Relaxed structures from a DFT study of interstitial O near the interface of orthorhombic Hf0.5Zr0.5O2(100) on amorphous SiO2

They can include metastable forms and reference structures, such as a clean host or a free molecule. Learned potentials proposed many of the starting structures, and made any amorphous part.

A periodic cell (Hf25O175Si37Zr25), relaxed in r2SCAN:
262
Lattice="11.3069 0 0 0.0483 11.343 0 0 0 25.8547" pbc="T T T"
O 11.174 10.274 0.026
O 6.728 1.068 0.148
O 2.869 6.007 0.15
O 4.937 7.655 0.224
O 9.304 1.886 0.288
O 0.34 6.782 0.303
O 7.258 8.844 0.252
O 4.875 4.118 0.386
O 2.433 10.917 0.36
Zr 9.108 4.123 0.938
Hf 1.088 4.977 0.945
Zr 2.413 1.839 0.955
Hf 3.547 9.301 1.052
Zr 11.288 8.607 1.18
Hf 5.904 2.778 1.347
Zr 4.638 5.838 1.286
Zr 6.828 10.697 1.268
Hf 10.46 0.61 1.433
Hf 8.226 7.398 1.39
O 8.793 10.739 1.733
O 4.25 1.592 1.767
O 10.911 3.688 1.818
O 6.59 6.196 1.842
O 1.856 8.442 1.868
O 7.682 3.319 2.418
O 2.021 3.412 2.432
O 5.314 10.083 2.397
O 0.932 1.088 2.455
O 9.907 7.926 2.549
O 3.194 5.585 2.65
O 8.89 5.61 2.571
O 6.479 1.021 2.735
O 4.155 7.917 2.652
O 11.034 10.234 2.681
O 0.693 6.124 2.924
O 5.28 4.034 2.987
O 7.481 8.671 2.96
O 3.005 10.723 3.014
O 9.782 1.618 3.103
Zr 4.593 0.508 3.614
Zr 0.254 2.857 3.613
Zr 7.055 5.117 3.639
Zr 2.418 7.33 3.613
Zr 9.265 9.697 3.717
Hf 7.944 1.813 4.012
Hf 3.421 4.082 4.009
Hf 10.299 6.303 4.006
Hf 5.646 8.591 3.954
Hf 1.254 10.885 3.978
O 3.482 1.989 4.432
O 10.319 4.242 4.502
O 5.814 6.53 4.454
O 1.239 8.795 4.489
O 8.088 11.099 4.517
O 0.502 1.285 5.025
O 5.061 10.339 5.025
O 7.287 3.558 5.05
O 2.748 5.817 5.116
O 9.564 8.094 5.05
O 1.668 3.563 5.216
O 8.461 5.834 5.211
O 6.187 1.294 5.325
O 3.94 8.082 5.257
O 10.711 10.384 5.27
O 4.677 4.25 5.706
O 0.176 6.527 5.706
O 6.956 8.811 5.67
O 2.47 11.079 5.71
O 9.163 2.017 5.75
Zr 2.306 1.809 6.278
Zr 9.092 4.088 6.292
Zr 4.577 6.346 6.279
Zr 0.072 8.63 6.268
Zr 6.849 10.891 6.29
Hf 10.364 0.637 6.606
Hf 1.362 5.144 6.647
Hf 8.119 7.43 6.589
Hf 3.649 9.677 6.607
Hf 5.854 2.875 6.654
O 4.148 1.714 7.132
O 6.429 6.234 7.1
O 1.923 8.55 7.124
O 10.934 3.988 7.151
O 8.68 10.835 7.168
O 0.829 1.131 7.592
O 9.89 7.959 7.642
O 7.621 3.433 7.716
O 3.143 5.665 7.691
O 5.402 10.233 7.659
O 8.775 5.695 7.843
O 11.043 10.222 7.831
O 1.97 3.423 7.902
O 4.278 7.982 7.867
O 6.517 1.165 7.991
O 0.746 6.273 8.342
O 7.512 8.567 8.328
O 9.762 1.76 8.417
O 5.234 3.961 8.406
O 3.062 10.79 8.375
Zr 0.156 2.911 8.931
Zr 6.943 5.219 8.919
Zr 2.505 7.438 8.886
Zr 9.217 9.745 8.889
Zr 4.724 0.64 8.967
Hf 1.218 10.836 9.14
Hf 10.203 6.427 9.185
Hf 3.42 4.051 9.312
Hf 5.699 8.707 9.294
Hf 7.924 1.939 9.36
O 5.687 6.603 9.683
O 1.23 8.795 9.667
O 3.415 1.994 9.76
O 10.29 4.365 9.821
O 8.297 11.281 9.974
O 0.613 1.226 10.092
O 9.606 8.169 10.242
O 2.717 5.833 10.266
O 5.155 10.46 10.268
O 7.292 3.707 10.41
O 8.406 5.991 10.415
O 10.727 10.394 10.37
O 1.575 3.563 10.622
O 3.893 8.198 10.559
O 6.225 1.447 10.659
O 7.024 8.96 10.946
O 11.316 6.569 11.016
O 4.638 4.279 11.057
O 9.163 2.212 11.157
O 2.312 10.897 11.186
Zr 2.126 1.618 11.46
Zr 9.011 4.283 11.52
Zr 4.455 6.385 11.459
Zr 0.134 8.684 11.456
Hf 9.996 0.421 11.674
Zr 6.752 10.967 11.688
Hf 8.243 7.574 11.85
Hf 1.227 5.29 11.86
O 4.098 1.554 12.02
Hf 5.824 2.999 12.169
O 6.387 6.405 12.16
O 1.833 8.245 12.305
Hf 3.375 9.482 12.32
O 10.876 4.004 12.517
O 0.275 1.495 12.619
O 8.486 11.07 12.59
O 3.002 5.819 12.863
O 9.896 8.202 12.899
O 8.776 5.824 13.016
O 10.992 10.348 12.956
O 5.18 10.414 13.146
O 7.434 3.827 13.237
O 4.616 7.769 13.191
O 3.557 1.1 13.315
O 6.233 1.255 13.321
O 1.925 3.26 13.291
Si 0.295 2.889 13.421
O 7.288 8.32 13.539
Si 6.109 7.264 13.578
O 4.587 3.515 13.707
O 0.779 5.878 13.779
Si 4.999 0.458 13.993
Si 10.341 9.303 14.03
Si 7.798 5.16 14.161
O 2.721 9.883 14.185
Si 2.254 6.131 14.346
Si 3.175 3.517 14.446
O 6.484 6.052 14.628
O 0.311 8.743 14.834
O 11.058 2.707 14.879
O 9.207 9.617 15.142
O 2.821 4.886 15.222
O 2.532 7.457 15.204
Si 1.883 8.949 15.189
O 2.897 2.344 15.543
O 8.675 4.982 15.508
O 4.832 0.633 15.595
O 0.359 0.295 15.969
Si 11.079 1.777 16.2
Si 4.117 1.843 16.471
O 9.52 7.353 16.451
O 9.524 1.603 16.599
O 5.066 3.163 16.623
Si 9.221 8.944 16.634
Si 9.409 5.766 16.735
O 1.797 9.569 16.707
O 10.809 5.007 17.048
Si 0.549 10.504 17.148
O 0.573 2.635 17.312
O 7.514 3.076 17.382
O 7.798 9.144 17.438
O 10.458 9.684 17.4
Si 6.06 3.581 17.829
Si 8.731 2.169 17.883
O 3.661 1.417 17.967
Si 11.114 3.814 18.119
O 8.65 5.572 18.135
O 6.11 5.158 18.216
O 0.789 0.016 18.495
O 8.138 0.912 18.689
O 9.775 3.091 18.725
Si 7.106 8.913 18.916
O 5.591 2.732 19.123
Si 7.367 5.812 19.05
O 5.494 9.062 19.202
O 0.713 4.341 19.32
O 7.348 7.384 19.335
Si 4.271 1.849 19.424
O 1.32 6.911 19.686
O 7.834 9.946 19.924
Si 8.479 0.053 20.008
Si 0.344 10.961 19.983
O 0.6 9.385 20.051
O 4.723 0.52 20.194
O 10.099 11.245 20.179
Si 1.189 5.446 20.368
O 3.118 8.736 20.44
O 3.318 2.661 20.466
O 7.51 5.06 20.467
Si 1.58 8.244 20.575
Si 4.725 8.788 20.629
O 2.646 5.109 20.947
O 1.062 0.449 21.118
O 5.099 4.393 21.229
O 7.961 0.887 21.264
O 5.225 7.426 21.355
Si 3.591 3.932 21.472
O 0.186 5.536 21.642
Si 6.605 4.618 21.73
O 5.115 9.916 21.731
Si 4.713 0.138 21.772
O 1.075 7.952 22.092
O 7.219 3.248 22.296
O 3.286 0.371 22.43
Si 7.246 1.652 22.454
Si 1.717 0.653 22.566
O 5.759 1.042 22.607
Si 0.456 6.628 22.819
O 6.525 5.767 22.872
Si 5.482 7.012 22.905
O 1.432 2.142 23.138
O 3.404 3.703 23.069
O 4.096 6.675 23.649
O 10.402 6.774 23.671
O 1.2 10.934 23.663
O 8.123 1.384 23.792
O 1.618 6.205 23.843
O 6.181 8.217 23.753
Si 2.524 2.858 24.143
Si 2.826 6.942 24.655
O 3.317 1.735 24.972
O 2.657 8.473 25.147
Si 7.932 1.903 25.285
Si 10.189 6.446 25.261
Si 5.876 8.68 25.252
Si 1.124 11.105 25.253
O 1.868 3.584 25.49
O 10.683 4.798 25.514
O 7.435 3.406 25.627
O 5.202 10.108 25.624
O 0.583 1.232 25.779
O 8.638 5.901 25.805
O 9.68 7.99 25.848

A periodic cell (Hf25O175Si37Zr25, charge +1, net moment 1 μB), relaxed in r2SCAN:
262
Lattice="11.3069 0 0 0.0483 11.343 0 0 0 25.8547" pbc="T T T"
O 11.17 10.276 0.033
O 2.858 6.009 0.144
O 6.721 1.065 0.15
O 4.929 7.657 0.218
O 9.297 1.869 0.263
O 0.33 6.773 0.299
O 7.252 8.837 0.252
O 4.866 4.107 0.393
O 2.434 10.92 0.363
Zr 2.421 1.84 0.937
Zr 9.107 4.109 0.926
Hf 1.083 4.969 0.926
Hf 3.545 9.297 1.041
Zr 11.288 8.601 1.17
Hf 5.909 2.772 1.345
Zr 4.636 5.839 1.267
Zr 6.828 10.694 1.262
Hf 10.46 0.61 1.426
Hf 8.225 7.393 1.387
O 8.793 10.734 1.738
O 4.251 1.587 1.771
O 10.913 3.676 1.812
O 6.587 6.191 1.842
O 1.855 8.44 1.87
O 7.689 3.316 2.417
O 2.029 3.409 2.435
O 5.326 10.085 2.406
O 0.936 1.086 2.453
O 9.912 7.923 2.546
O 3.214 5.585 2.65
O 8.894 5.604 2.572
O 4.16 7.921 2.65
O 6.486 1.021 2.739
O 11.037 10.232 2.678
O 0.703 6.118 2.921
O 5.292 4.018 3
O 7.487 8.662 2.968
O 3.014 10.721 3.018
O 9.785 1.616 3.104
Zr 4.599 0.506 3.608
Zr 0.265 2.851 3.602
Zr 7.059 5.114 3.631
Zr 2.423 7.327 3.601
Zr 9.268 9.697 3.705
Hf 7.949 1.817 4.007
Hf 3.433 4.077 4.002
Hf 10.308 6.3 3.994
Hf 5.65 8.591 3.951
Hf 1.259 10.885 3.967
O 3.501 1.985 4.456
O 10.337 4.241 4.507
O 5.822 6.53 4.459
O 1.247 8.794 4.489
O 8.096 11.102 4.526
O 0.513 1.283 5.025
O 9.578 8.093 5.048
O 5.072 10.34 5.04
O 7.302 3.56 5.055
O 2.76 5.812 5.111
O 1.683 3.554 5.227
O 8.473 5.833 5.212
O 6.186 1.299 5.335
O 3.945 8.084 5.258
O 10.714 10.386 5.266
O 4.691 4.252 5.71
O 0.191 6.523 5.706
O 6.966 8.813 5.678
O 2.482 11.08 5.707
O 9.171 2.02 5.755
Zr 2.32 1.8 6.273
Zr 9.117 4.09 6.283
Zr 4.587 6.345 6.264
Zr 0.082 8.634 6.251
Zr 6.867 10.893 6.28
Hf 10.372 0.638 6.594
Hf 1.372 5.135 6.633
Hf 8.14 7.429 6.575
Hf 3.667 9.684 6.605
Hf 5.872 2.887 6.652
O 6.445 6.239 7.101
O 1.932 8.573 7.127
O 4.151 1.748 7.202
O 10.959 3.981 7.16
O 8.688 10.843 7.18
O 0.83 1.136 7.588
O 9.905 7.965 7.644
O 7.637 3.444 7.72
O 3.152 5.657 7.681
O 5.428 10.237 7.695
O 8.806 5.701 7.846
O 11.045 10.22 7.826
O 2.006 3.397 7.935
O 4.286 7.986 7.863
O 6.54 1.163 7.981
O 0.762 6.28 8.332
O 7.533 8.562 8.332
O 3.081 10.841 8.35
O 9.778 1.769 8.427
O 5.258 3.978 8.417
Zr 0.184 2.912 8.941
Zr 6.961 5.242 8.899
Zr 2.497 7.432 8.851
Zr 9.243 9.746 8.885
Zr 4.754 0.649 8.958
Hf 1.23 10.862 9.112
Hf 10.228 6.46 9.187
Hf 7.944 1.945 9.336
Hf 3.44 4.064 9.321
Hf 5.728 8.707 9.272
O 5.706 6.635 9.679
O 1.262 8.8 9.682
O 10.361 4.41 9.853
O 3.573 2.002 9.997
O 8.312 11.289 9.99
O 0.653 1.246 10.094
O 2.751 5.836 10.249
O 9.632 8.185 10.248
O 5.058 10.446 10.344
O 7.31 3.721 10.407
O 8.435 6.004 10.404
O 10.752 10.406 10.381
O 3.894 8.207 10.537
O 6.208 1.451 10.615
O 1.624 3.558 10.618
O 7.03 8.983 10.932
O 0.108 6.642 11.024
O 2.312 10.909 11.024
O 9.167 2.233 11.144
O 4.678 4.325 11.056
Zr 2.195 1.592 11.493
Zr 9.047 4.304 11.503
Zr 4.48 6.397 11.461
Zr 0.211 8.741 11.488
Hf 10 0.443 11.665
Zr 6.788 10.983 11.686
Hf 1.23 5.262 11.827
Hf 8.271 7.59 11.833
Hf 3.551 9.612 12.023
Hf 5.931 3.062 12.083
O 6.416 6.414 12.145
O 1.929 8.571 12.432
O 10.872 4.001 12.511
O 0.286 1.495 12.582
O 8.483 11.146 12.625
O 2.963 5.9 12.824
O 9.928 8.226 12.884
O 3.431 0.87 12.991
O 8.8 5.84 13.003
O 10.976 10.395 12.988
O 6.087 1.284 13.111
O 5.193 10.394 13.109
O 1.906 3.272 13.249
O 7.45 3.845 13.224
O 4.638 7.779 13.167
Si 0.288 2.874 13.399
O 4.518 3.378 13.536
O 7.319 8.335 13.513
Si 6.132 7.287 13.56
Si 4.814 0.524 13.788
O 0.765 5.861 13.761
Si 10.307 9.335 14.029
Si 7.821 5.186 14.152
Si 2.234 6.101 14.33
Si 3.166 3.482 14.372
O 6.502 6.07 14.609
O 2.865 9.778 14.555
O 0.284 8.771 14.842
O 11.069 2.667 14.856
O 2.898 4.869 15.14
O 9.162 9.624 15.125
O 2.428 7.354 15.325
O 4.806 0.732 15.407
O 3.906 9.6 15.407
O 2.861 2.336 15.474
O 8.684 4.984 15.496
Si 1.754 8.797 15.453
O 0.356 0.26 16.004
Si 11.085 1.763 16.194
Si 4.11 1.854 16.385
O 9.475 7.368 16.435
O 9.526 1.595 16.57
O 5.048 3.18 16.554
Si 9.105 8.947 16.616
Si 9.397 5.777 16.734
O 1.598 9.463 16.915
O 10.808 5.034 17.037
Si 0.39 10.515 17.237
O 0.573 2.653 17.282
O 7.499 3.044 17.338
O 7.663 9.119 17.374
O 10.286 9.723 17.431
Si 6.046 3.569 17.773
O 3.67 1.396 17.88
Si 8.727 2.159 17.854
Si 11.105 3.824 18.097
O 8.636 5.573 18.127
O 6.101 5.142 18.168
O 0.582 0.086 18.545
O 8.179 0.89 18.666
O 9.762 3.098 18.685
Si 7.003 8.898 18.871
Si 7.336 5.804 19.025
O 5.57 2.717 19.06
O 5.397 9.035 19.171
O 0.692 4.338 19.309
O 7.284 7.377 19.292
Si 4.246 1.84 19.358
O 1.275 6.91 19.677
O 7.724 9.944 19.864
Si 8.4 0.029 20.008
O 0.581 9.396 20.01
Si 0.233 10.955 20.045
O 4.685 0.52 20.151
O 9.989 11.14 20.323
O 3.289 2.667 20.389
O 7.482 5.061 20.445
Si 1.164 5.442 20.359
O 3.067 8.729 20.46
Si 1.529 8.244 20.566
Si 4.673 8.787 20.624
O 2.628 5.111 20.924
O 0.965 0.461 21.147
O 7.833 0.894 21.218
O 5.078 4.379 21.187
O 5.193 7.434 21.35
Si 3.569 3.918 21.422
O 0.17 5.523 21.64
Si 4.666 0.15 21.734
Si 6.575 4.62 21.707
O 5.079 9.93 21.705
O 1.001 7.964 22.077
O 7.187 3.257 22.293
O 3.231 0.377 22.375
Si 7.176 1.66 22.439
Si 1.671 0.655 22.569
O 5.682 1.07 22.593
Si 0.423 6.626 22.808
O 6.49 5.765 22.851
Si 5.46 7.017 22.895
O 3.384 3.677 23.022
O 1.397 2.14 23.152
O 4.078 6.682 23.65
O 10.373 6.759 23.667
O 6.169 8.218 23.744
O 1.192 10.923 23.671
O 8.069 1.374 23.767
O 1.597 6.225 23.831
Si 2.517 2.855 24.121
Si 2.807 6.948 24.648
O 3.314 1.734 24.956
O 2.64 8.477 25.153
Si 5.873 8.68 25.244
Si 7.918 1.893 25.265
Si 10.178 6.438 25.256
Si 1.123 11.103 25.257
O 1.874 3.586 25.477
O 10.678 4.789 25.507
O 7.431 3.398 25.625
O 5.201 10.106 25.627
O 0.585 1.232 25.782
O 8.632 5.893 25.809
O 9.674 7.985 25.847

A periodic cell (Hf25O175Si37Zr25, charge +2), relaxed in r2SCAN:
262
Lattice="11.3069 0 0 0.0483 11.343 0 0 0 25.8547" pbc="T T T"
O 11.175 10.29 0.045
O 2.862 6.019 0.148
O 6.729 1.074 0.151
O 4.935 7.669 0.22
O 9.304 1.87 0.263
O 0.333 6.778 0.305
O 7.26 8.844 0.261
O 4.875 4.112 0.398
O 2.443 10.929 0.367
Zr 2.437 1.848 0.933
Zr 9.118 4.113 0.919
Hf 1.09 4.972 0.912
Hf 3.553 9.301 1.03
Zr 11.298 8.608 1.168
Hf 5.925 2.778 1.342
Zr 4.646 5.849 1.258
Zr 6.838 10.704 1.257
Hf 10.471 0.618 1.427
Hf 8.237 7.401 1.388
O 8.803 10.739 1.748
O 4.266 1.596 1.778
O 10.923 3.685 1.816
O 6.595 6.2 1.847
O 1.863 8.453 1.882
O 7.703 3.328 2.418
O 2.044 3.423 2.438
O 5.345 10.099 2.415
O 0.948 1.097 2.462
O 8.907 5.613 2.578
O 9.926 7.932 2.55
O 6.505 1.033 2.74
O 3.24 5.6 2.658
O 4.174 7.939 2.654
O 11.052 10.239 2.687
O 0.721 6.128 2.932
O 5.309 4.018 3.01
O 7.502 8.662 2.983
O 3.028 10.735 3.031
O 9.799 1.626 3.111
Zr 4.614 0.519 3.603
Zr 0.282 2.861 3.594
Zr 7.069 5.123 3.624
Zr 2.436 7.337 3.595
Zr 9.28 9.707 3.701
Hf 5.662 8.602 3.95
Hf 7.965 1.828 4.001
Hf 3.448 4.088 3.997
Hf 10.323 6.309 3.99
Hf 1.274 10.896 3.968
O 3.511 1.995 4.464
O 10.354 4.25 4.515
O 5.837 6.542 4.469
O 1.269 8.805 4.51
O 8.109 11.113 4.533
O 0.529 1.295 5.036
O 5.087 10.353 5.05
O 7.32 3.571 5.059
O 2.775 5.823 5.118
O 9.596 8.102 5.054
O 1.696 3.567 5.231
O 8.487 5.842 5.216
O 6.195 1.315 5.332
O 3.956 8.096 5.268
O 10.725 10.397 5.274
O 4.705 4.265 5.716
O 0.201 6.534 5.718
O 6.981 8.825 5.693
O 2.494 11.09 5.721
O 9.186 2.03 5.763
Zr 0.098 8.644 6.248
Zr 2.335 1.813 6.265
Zr 9.139 4.099 6.274
Zr 4.605 6.355 6.256
Zr 6.878 10.909 6.265
Hf 10.396 0.653 6.589
Hf 5.897 2.907 6.64
Hf 1.389 5.146 6.629
Hf 8.161 7.434 6.563
Hf 3.685 9.695 6.605
O 6.463 6.254 7.111
O 4.173 1.764 7.204
O 10.975 3.995 7.176
O 1.939 8.603 7.17
O 8.702 10.858 7.187
O 0.849 1.148 7.601
O 7.657 3.461 7.725
O 3.166 5.675 7.69
O 9.916 7.981 7.657
O 5.452 10.25 7.709
O 11.066 10.226 7.835
O 2.024 3.411 7.938
O 8.83 5.711 7.852
O 4.303 7.998 7.872
O 6.563 1.181 7.974
O 0.776 6.302 8.344
O 7.557 8.564 8.347
O 9.795 1.782 8.435
O 5.28 3.995 8.421
O 3.108 10.861 8.352
Zr 4.773 0.684 8.928
Zr 0.202 2.927 8.941
Zr 6.98 5.253 8.896
Zr 2.513 7.438 8.853
Zr 9.247 9.77 8.856
Hf 1.258 10.883 9.104
Hf 10.243 6.462 9.183
Hf 7.96 1.968 9.327
Hf 3.46 4.086 9.313
Hf 5.758 8.701 9.254
O 5.73 6.652 9.692
O 1.309 8.82 9.774
O 10.404 4.44 9.88
O 3.592 2.023 9.976
O 8.318 11.302 9.993
O 0.654 1.251 10.111
O 2.764 5.843 10.259
O 9.659 8.206 10.273
O 7.331 3.735 10.412
O 8.459 6.016 10.408
O 10.75 10.426 10.366
O 5.067 10.462 10.361
O 3.892 8.202 10.538
O 6.224 1.463 10.617
O 1.643 3.565 10.619
O 7.037 9.007 10.947
O 2.362 10.948 10.988
O 9.194 2.248 11.136
O 4.685 4.336 11.067
O 0.161 6.692 11.053
Zr 0.093 8.774 11.437
Zr 2.23 1.632 11.478
Zr 9.06 4.314 11.518
Zr 4.491 6.402 11.474
Hf 10.05 0.49 11.661
Zr 6.872 11.027 11.684
Hf 1.231 5.259 11.84
Hf 8.25 7.581 11.842
Hf 3.749 9.748 11.874
Hf 5.95 3.072 12.09
O 6.428 6.403 12.156
O 10.893 3.983 12.522
O 0.333 1.479 12.609
O 2.007 8.738 12.635
O 8.536 11.208 12.64
O 2.925 5.995 12.825
O 3.536 0.924 12.92
O 9.915 8.187 12.895
O 8.81 5.834 13.01
O 10.941 10.335 12.952
O 6.152 1.299 13.134
O 5.25 10.404 13.125
O 1.94 3.287 13.246
O 7.473 3.842 13.224
O 4.664 7.793 13.163
Si 0.325 2.87 13.418
O 2.148 10.022 13.409
O 4.556 3.406 13.546
O 7.331 8.323 13.525
Si 6.14 7.278 13.578
Si 4.867 0.545 13.792
O 0.759 5.851 13.786
Si 10.276 9.302 14.04
Si 7.836 5.176 14.166
Si 3.201 3.489 14.379
Si 2.224 6.112 14.362
O 6.512 6.058 14.618
O 2.711 9.798 14.678
O 11.114 2.653 14.872
O 0.238 8.732 14.871
O 2.932 4.882 15.131
O 9.133 9.62 15.124
O 4.79 0.673 15.409
O 2.396 7.345 15.392
O 2.888 2.328 15.458
O 8.7 4.97 15.504
Si 1.675 8.765 15.553
O 0.375 0.241 16.037
Si 11.116 1.754 16.216
Si 4.117 1.819 16.39
O 9.453 7.364 16.441
O 5.078 3.129 16.547
O 9.554 1.597 16.571
Si 9.071 8.941 16.622
Si 9.402 5.77 16.748
O 10.82 5.038 17.044
O 1.547 9.421 17.013
O 0.604 2.658 17.29
Si 0.349 10.516 17.287
O 7.517 3.007 17.36
O 7.626 9.117 17.363
O 10.244 9.725 17.438
Si 6.061 3.53 17.78
O 3.658 1.377 17.881
Si 8.761 2.14 17.87
Si 11.126 3.826 18.105
O 8.639 5.555 18.135
O 6.107 5.105 18.164
O 0.497 0.114 18.579
O 8.251 0.853 18.676
O 9.789 3.093 18.692
Si 6.984 8.889 18.87
Si 7.33 5.786 19.023
O 5.568 2.682 19.061
O 5.383 9.039 19.179
O 0.713 4.345 19.313
O 7.26 7.362 19.264
Si 4.233 1.825 19.363
O 1.283 6.918 19.682
O 7.721 9.922 19.861
Si 8.402 0.001 20.032
O 0.598 9.406 20.002
Si 0.209 10.954 20.088
O 4.656 0.506 20.162
O 3.283 2.671 20.385
Si 1.177 5.45 20.364
O 9.972 11.09 20.427
O 7.485 5.062 20.451
O 3.07 8.734 20.484
Si 1.533 8.251 20.573
Si 4.675 8.791 20.64
O 2.641 5.122 20.93
O 0.967 0.471 21.159
O 7.793 0.888 21.205
O 5.087 4.368 21.179
Si 3.576 3.92 21.417
O 5.203 7.436 21.356
O 0.179 5.527 21.643
Si 4.661 0.148 21.749
Si 6.578 4.616 21.711
O 5.088 9.931 21.723
O 0.993 7.976 22.081
O 7.194 3.256 22.299
O 3.23 0.371 22.399
Si 7.168 1.66 22.439
Si 1.672 0.658 22.581
O 5.669 1.082 22.603
Si 0.423 6.633 22.808
O 6.486 5.757 22.86
Si 5.468 7.017 22.899
O 3.393 3.681 23.019
O 1.403 2.143 23.166
O 4.083 6.696 23.658
O 10.373 6.764 23.669
O 1.185 10.927 23.68
O 8.07 1.368 23.763
O 1.596 6.236 23.837
O 6.186 8.214 23.75
Si 2.53 2.861 24.119
Si 2.808 6.956 24.647
O 3.33 1.746 24.962
O 2.639 8.484 25.162
Si 5.886 8.685 25.244
Si 7.928 1.896 25.257
Si 10.182 6.445 25.255
Si 1.128 11.113 25.263
O 1.886 3.593 25.476
O 10.684 4.793 25.504
O 7.443 3.402 25.624
O 5.212 10.112 25.629
O 0.597 1.242 25.793
O 8.639 5.9 25.816
O 9.681 7.994 25.85
